DFT results

NiAgCu2 (I4/mmm), (100) surface, 9.3 Å film by PET-OMat-S (machine-learned potential) => surface energy σ 1.4 J m⁻²
BaTa2O6 (0 1 0) surface (C2/m), slab thickness = 7.8 Å by MACE-MPA-0 (machine-learned potential) => surface energy σ 0.6 J m⁻²
AuGaS2 (11-20) surface (R-3m), slab thickness = 7.2 Å by r²SCAN+D3(BJ) => surface energy σ 0.4 J m⁻²
SnSi4C (1 0 0) surface (Imm2), slab thickness = 7.1 Å by GGA-PBEsol => surface energy σ 1.0 J m⁻²
Ir3Co (11-20) surface (P-6m2), slab thickness = 6.7 Å by HSE (remark: doubtful: it includes the strain energy of another functional's geometry) => surface energy σ 2.7 J m⁻²
La3Co2Ni4 (0 1 0) surface (C2/m), slab thickness = 7.9 Å by PET-OMat-S (machine-learned potential) => surface energy σ 1.3 J m⁻²
Nb6Mo (1 0 0) surface (C2/m), slab thickness = 5.1 Å by GGA-PBEsol => surface energy σ 2.7 J m⁻²
ordered In0.5Al0.5Sb (1 0 0) surface (P-4m2), slab thickness = 11.2 Å by PBEsol+D3 (remark: doubtful: it includes the strain energy of another functional's geometry) => surface energy σ 0.7 J m⁻²
MgHf2C (11-20) surface (R3m), slab thickness = 9.8 Å by HISS (remark: doubtful: it includes the strain energy of another functional's geometry) => surface energy σ 2.2 J m⁻²
AuAg4Al (Cmmm), (010) surface, 12.5 Å film by r²SCAN => surface energy σ 1.1 J m⁻²
Ti4Ga5Sn (1 1 0) surface (P4/m), slab thickness = 17.9 Å by MACE-MPA-0 (machine-learned potential) => surface energy σ 1.7 J m⁻²
CoCuSn4 (11-20) surface (R-3m), slab thickness = 8.8 Å by WC (remark: doubtful: it includes the strain energy of another functional's geometry) => surface energy σ 0.7 J m⁻²
Pd4Au3 (1 1 0) surface (Immm), slab thickness = 11.4 Å by BEEF-vdW (remark: doubtful: it includes the strain energy of another functional's geometry) => surface energy σ 1.1 J m⁻²
B19 TiPd (1 0 0) surface (Pmma), slab thickness = 6.8 Å by HSE (remark: doubtful: it includes the strain energy of another functional's geometry) => surface energy σ 1.9 J m⁻²
CsLaTe2 (11-20) surface (R3m), slab thickness = 4.7 Å by PBEsol+D3(BJ) (remark: doubtful: it includes the strain energy of another functional's geometry) => surface energy σ 0.5 J m⁻²
Y2SbTe (1 1 0) surface (P4/mmm), slab thickness = 18.3 Å by DFT-LDA (remark: doubtful: it includes the strain energy of another functional's geometry) => surface energy σ 0.6 J m⁻²